Simulation summary

InGaSeTe (P-3m1) (biaxial ε_∥ = -1%, (0001) plane) was studied in PBE+D3(BJ) (remark: without LO-TO splitting), where its top optical phonon equals 251 cm⁻¹.